Calculated properties

GaN, Mn substituting for Ga, charge 0, spin 2, about C3v symmetry, nucleus: Ga with 4 N at 1.95 to 1.96 Å, 3.17 Å from the atom with the most spin, mean of 3 alike
functional: DD-PBE0 on HSE06 geometries
remark: the isotropic part lacks core polarization
isotropic ⁶⁹Ga hyperfine coupling a: 6.93 MHz
axial ⁶⁹Ga hyperfine coupling b (A∥ = a + 2b): 0.56 MHz